Calculated properties

formula & space group & case & functional & remark & result \\
\hline
(0001) surface of β-Si$_3$N$_4$ with NH$_2$ and NH coverages of 6.0 and 6.0 nm⁻² & - & In atom (bonded to 3 Cl, and to N of the surface) of intact adsorbed InCl3, areal coverage of 0.67 per square nanometer & r²SCAN+rVV10 & - & shortest In-Cl bond distance 2.35 Å; largest bonded In–Cl distance 2.36 Å; distance from adsorbate In to the bonded surface N atom 2.18 Å; z − z(top heavy atom of the adsorbate-free surface) 2.1 Å \\
gaseous indium triiodide (InI3) & - & In atom (bonded to 3 I), isolated molecule & r²SCAN+rVV10 & - & r(In-I) 2.64 Å \\
tetragonal (P42/nmc) ZrO2 with N on 3.12% of the anion sites and F on 3.12% of the anion sites & - & stress-free, Zr32O60N2F2 cell & LDA & the same calculation in r2SCAN+rVV10 missed its lab check & ⟨ε^S⟩, static relative permittivity 41.9; smallest principal component of the clamped static dielectric tensor 21.2; median principal value of the static relative permittivity tensor, constant strain 50.6; highest principal static relative permittivity at constant strain 54.1 \\
wurtzite Al$_{0.67}$Sc$_{0.33}$N containing 4.17 at.% yttrium relative to total cations & - & stress-free, Al$_{30}$Sc$_{16}$Y$_2$N$_{48}$ SQS supercell, one configuration, monodomain & r²SCAN+rVV10 & not checked against measurements & stiffness coefficient C11 298 GPa; stiffness coefficient C12 151 GPa; stiffness coefficient C13 133 GPa; stiffness coefficient C33 196 GPa; stiffness coefficient C44 101 GPa \\
amorphous Ga-Zn mixed oxide with a molar Ga-to-Zn ratio of 1:2 & - & O atom (neighbours Ga at 1.87 Å (which has 4 O), Ga at 1.95 Å (6 O), Zn at 2.06 Å (4 O), Zn at 2.08 Å (4 O); 3.28 Å from the defect) at an O vacancy (charge +1; the missing O was bonded to 2 Ga and 1 Zn; nearest metals Zn at 1.8 Å, Ga at 1.9 Å, Ga at 2.3 Å, Zn at 2.8 Å and Ga at 3.4 Å) & r2SCAN & a learned potential made the glass; it may ionize in a larger cell; this form is never the stable one in HSE06 & l = 0 component of the spin population in the atom's PAW augmentation sphere 0.004 electrons; n$_p$↑ − n$_p$↓ within the atomic PAW sphere 0.031 electrons \\
Sr in place of Hf at the 180° domain wall on (100) in polar orthorhombic (Pca21) HfO2 & - & with the tetragonal pattern reversed and the polar layers in register, charge -2, defect at (0, 0, 0) of the non-polar parent's cell, one defect per 51 Å² of wall & PBEsol on r²SCAN+rVV10 geometries & not checked against measurements; uncorrected for its images' field, which can attract the wall & defect–wall interaction energy, with attraction counted as positive 0.305 eV; absolute domain-to-domain energy difference of the defect 0.003 eV \\
gaseous SnCp & - & name: (cyclopentadienyl)tin & ωB97M-V//ωB97X-D3(BJ) & - & Sn(5p) character of the hole left by vertical ionisation 86 %; C(2p) character of the hole left by vertical ionisation 12 %; hole-orbital RMS radius (vertical ionisation) 2.1 Å \\
amorphous SiO2 with 4.1 OH per nm² & - & full inhibitor layer of pivalic acid (bound by tBuCOOH + OH* → C5H9O2* + H2O), 1.45 nm² cell, 2.8 molecules per nm² & r²SCAN+rVV10 & one patch of a glass that a learned potential made; the slab has a lower form & highest occupied Kohn-Sham eigenvalue of the slab, measured from the vacuum level -6.45 eV; LUMO energy of the slab relative to the vacuum level -1.15 eV \\
nitrogen-on-oxygen substitutional defect in amorphous indium-gallium-zinc oxide (In:Ga:Zn molar ratio of 1:1:2) & - & at the oxygen position bound to zinc at 1.96, 1.97 and 2.12 Å and to indium at 2.17 Å before defect formation & r2SCAN & a learned potential made the glass; not checked against measurements, and a related check on crystals missed; one site in one model & trap level E$_t$ − E$_v$ (-/+) 0.35 eV \\
gas-phase dissociative electron attachment e⁻ + GaH(OMe) → GaH + OCH3⁻ & - & - & B2GP-PLYP-D3(BJ)//ωB97X-D3(BJ) & not checked against measurements & thermochemical threshold E$_{th}$(0 K) 0.92 eV \\
Pca2_1 Hf$_{0.5}$Zr$_{0.5}$O$_2$ (001) slab in vacuum (6 cation layers) & - & polar axis c, Hf and Zr in alternate planes, at -3% biaxial strain, with 1 × (OH⁻ added on the positive face and H⁺ added on the negative face) per 25 Å² cell & HSE06 on r²SCAN+rVV10 geometries & not checked against measurements; sensitive to the arrangement of H; the k-mesh can miss a band edge & electron affinity from the bulk CBM at the positive polar surface 1.76 eV; EA (bulk band edge, negative polar face) 2.35 eV \\
columbium carbide (NbC) & Fm$\bar{3}$m & mode I cleavage on (211), a cut that shares one atomic plane's atoms between the two sides, with C outermost on one side and Nb on the other & RPBE on rescaled r²SCAN geometries & not checked against measurements; may be of another magnetic state; may depend on the slab's thickness & relaxed cleavage energy (sum over both faces, 1×1 cell) 4.87 J/m^2 \\
CH3C(CH)CH adsorbed on W(110) & - & - & rev-vdW-DF2 & - & minimum bond length from adsorbed-species carbon to surface tungsten 2.15 Å; max. C-H bond length (adsorbate) 1.14 Å; length of the longest C-C bond within the adsorbed species 1.50 Å \\
an isolated pair of neutral Ar and Ti atoms & - & lowest electronic state found, relative to the separate atoms & scalar-relativistic CCSD(T) & not checked against measurements & interaction energy at a separation of 1.2 Å 40.55 eV; interaction energy at a separation of 1.3 Å 28.29 eV; interaction energy at a separation of 1.4 Å 19.76 eV; interaction energy at a separation of 1.5 Å 13.77 eV; interaction energy at a separation of 1.6 Å 9.547 eV; interaction energy at a separation of 1.8 Å 4.540 eV \\
gaseous SbF3 & - & name: antimony trifluoride & ωB97M-V//ωB97X-D3(BJ) & not checked against measurements & vertical ionization potential 12.33 eV; AIE 12.00 eV; EA_adiab 1.02 eV; first VDE of the corresponding monoanion 2.89 eV \\
In-Ga-Zn oxide (amorphous, 2:2:1 metal atomic ratio) & - & In atom (bonded to 5 O and 1 H; to 5 O without the defect; 2.30 Å from the defect) at interstitial H (charge -1; as H on metal; nearest metals Zn at 1.6 Å, In at 2.3 Å, In at 2.6 Å, Ga at 3.4 Å and In at 3.6 Å) & HSE06 on r²SCAN geometries & such values missed their lab check, which had only other elements; a learned potential made the glass; usually not the lowest form at this charge & ¹¹⁵In C_Q -218 MHz \\
a-SiCN:H with 21 at.% H (modeled as Si$_{46}$N$_{32}$C$_{26}$H$_{28}$) & - & reaction Si-C + H2O → Si-OH + H-C of one molecule with one Si-C bond, at one 1.92 Å bond picked for a low transition state, with the attacked Si bonded to 1 H, 1 N and 2 C, and the leaving C to 1 H and 3 Si at angles of 97°, 112° and 133° to the bond & r²SCAN+rVV10 & this method missed its lab check on reaction energies; the glass is a bond-switching model; this glass's gap and easiest reactions may be those of defects & reaction free energy (25 °C, 1 bar of each gas) -0.68 eV; reaction free energy (400 °C, 1 bar of each gas) -0.05 eV; reaction free energy (900 °C, 1 bar of each gas) 0.78 eV \\
P21/c ZrO$_2$ with 6.25% of the cations replaced by Ba and 6.25% by W & - & cell and ions relaxed to zero stress, single Zr$_{28}$Ba$_2$W$_2$O$_{64}$ SQS cell & LDA & not checked against measurements & mean optical dielectric constant 5.42 \\
bare Ru(0001) & - & reaction Hf(NMe2)4 → Hf(NMe2)3* + NMe2* (Hf(NMe2)4 = tetrakis(dimethylamido)hafnium) at a full inhibitor layer of ethanol (bound by EtOH → C2H5O* + ½ H2; 5.7 per nm²), 1.57 nm² cell, gas at 10 Pa & transition-state theory on rev-vdW-DF2//r²SCAN+rVV10 & not checked against measurements; from a constrained structure, not a true saddle; the final products' energy is unknown; the inhibitors move aside, over an unknown barrier; with estimated vibrations & base-10 logarithm of the per-site net rate in s⁻¹ at 150 °C, assuming no competing reactions -34.4; base-10 logarithm of the per-site net rate in s⁻¹ at 250 °C, assuming no competing reactions -29.1; base-10 logarithm of the per-site net rate in s⁻¹ at 350 °C, assuming no competing reactions -25.5 \\
amorphous Al2O3 with 7.2 OH per nm² & - & reaction [C6H5S]* + MoCl5 → Cl* + [C6H5S]MoCl4 at a full inhibitor layer of benzenethiol (bound by PhSH + OH* → C6H5S* + H2O; 2.7 per nm²), less one molecule per cell,, 1.11 nm² cell & rev-vdW-DF2//r²SCAN+rVV10 & not checked against measurements; one patch of a glass that a learned potential made; the slab has a lower form & ΔE, separated reactants → adsorbed products -1.45 eV; E(separated products) − E(separated reactants) -0.71 eV \\
2H-WSe2 & P63/mmc & Pb on W's site, in the growth that favours it most, with chemical potentials relative to the elements of -1.33 eV for Pb and -1.83 eV for W & r²SCAN+rVV10 with HSE06 band edges & the defect may not keep this charge in a larger cell; not checked against measurements & formation energy in the +2 charge state with the Fermi level at the valence band maximum 5.07 eV \\
In-Ga-Zn oxide (amorphous, 2:1:1 metal atomic ratio) & - & O atom (bonded to 2 In, 1 Ga and 1 Zn; 3.84 Å from the defect) at interstitial H (charge -1; as H on metal; nearest metals In at 1.8 Å, Ga at 2.6 Å, Zn at 2.7 Å, Zn at 2.7 Å and In at 2.7 Å) & r2SCAN & not checked against measurements; a learned potential made the glass; usually not the lowest form at this charge; includes a lasting rearrangement of the glass; without the cell's charged background, about 0.2 eV higher per unit of positive charge; with the core hole its sign may differ & initial-state O 1s binding energy relative to the average for oxygen in the defect-free film -0.20 eV; O 1s binding energy shift in the initial-state approximation, relative to the same atom without the defect -0.03 eV \\
solution-phase reaction HCl + In(OH)$_2$(NHInF(OH)(H$_2$O))(H$_2$O) → In(OH)$_2$(NH$_2$)(H$_2$O) + InFCl(OH)(H$_2$O) (H2O solvent) & - & 1 M in pure H2O, no dissociation, no explicit solvent waters & r²SCAN-D4/SMD//B3LYP-D4 & checked against only a few measurements & reaction free energy at 25 °C -77.2 kJ/mol \\
acetylacetone (enol) adsorbed on Si(100)-(2×1), with one H on each dimer atom & - & adsorbed as the whole molecule, 0.85 per square nanometre & r²SCAN+rVV10 & at best metastable, as a reacted form is lower in r2SCAN+rVV10 & surface distortion energy 0.06 eV; molecular deformation energy on adsorption 0.02 eV; interaction energy between the deformed adsorbate and the deformed surface -0.48 eV; non-local van der Waals contribution to the adsorption energy -0.37 eV \\
gaseous bis(1-dimethylamino-2-methyl-2-propoxo)nickel (Ni(dmamp)2) & - & C atom (bonded to 3 H and N; one of 4 alike), isolated molecule & PBEsol ΔSCF on r²SCAN+rVV10 geometries & its lab check passed, but lacked some of these elements & C 1s binding energy (referenced to the vacuum level, calibrated to one measured line) 290.99 eV; C 1s chemical shift referenced to the carbon atom bonded to 4 H in the free CH$_4$ molecule 0.15 eV \\
the gas-phase dissociative ionization e⁻ + Si(NMe2)(OEt) → Si(OEt)⁺ + NMe2 + 2 e⁻ & - & - & r²SCAN-D4//ωB97X-D3(BJ) & not checked against measurements & thermochemical threshold E$_{th}$(0 K) 9.96 eV \\
pseudomorphic Ti on Rh(100) & - & 1 monolayer & r²SCAN+rVV10 & - & work function Φ 3.89 eV; shortest distance between the first layer and substrate Rh atoms 2.61 Å; QTAIM (Bader) charge per atom of the first layer 0.78 e; surface-layer spin moment per atom, magnitude, from Hirshfeld analysis 1.53 μB; surface d-band center vs. E$_F$, top layer 0.98 eV \\
amorphous HfO2 with 6.7 OH per nm² & - & reaction O-H* + BCl3 → O-BCl2* + HCl, 1.19 nm² cell & ωB97M-V//r²SCAN+rVV10 & r2SCAN+rVV10 missed its lab check on barriers; one patch of a glass that a learned potential made; the products lie above the transition state; the saddle covers only an earlier part of the step & transition-state level, with the zero of energy at the separated reactants -1.91 eV \\
uncovered (110) face of molybdenum & - & Cl atom (bonded to 3 Mo of the surface; one of 4 alike) of reacted Si2Cl6 (split into 2 × ClSi (on Mo) and 4 × Cl (on Mo)), areal coverage of 0.89 per square nanometer & r²SCAN on r²SCAN+rVV10 geometries & other products may be lower & Q$_{Bader}$ of Cl (ground state) -0.62 e; Cl Bader charge (core-hole state, incl. hole charge) -0.10 e; Bader electrons gained by the adsorbate upon core-hole creation (overestimates the charge transfer) 0.63; spread of initial-state Cl 2p3/2 binding-energy shifts over like sites (maximum minus minimum) 0.35 eV \\
dissociative electron attachment to gas-phase SnFBr yielding SnBr⁻ + F & - & - & ωB97M-V//ωB97X-D3(BJ) & not checked against measurements & thermochemical threshold E$_{th}$(0 K) 3.65 eV \\
P substituting for Al at the coincidence interface of Al3Sc(111) with Ti(0001) & - & substituting for Al 1.2 Å from the interface plane, one solute atom per 0.87 nm², matched at 1:4 surface cells, rotated by 0°, Ti strained by -1.6% and -1.6% & r2SCAN & not checked against measurements; an idealized interface, with no sites tried inside the Ti; a lower structure may exist; a lower, rearranged form isn't counted & impurity segregation energy with respect to a substitutional lattice site in bulk Al$_3$Sc (negative if bound) -1.00 eV \\
an isolated pair of neutral Te and La atoms & - & lowest electronic state found, head-on collision, by centre-of-mass energy & scalar-relativistic PBE0 & not checked against measurements & minimum internuclear distance at a collision energy of 1000 eV 0.746 Å; minimum internuclear distance at a collision energy of 3000 eV 0.537 Å \\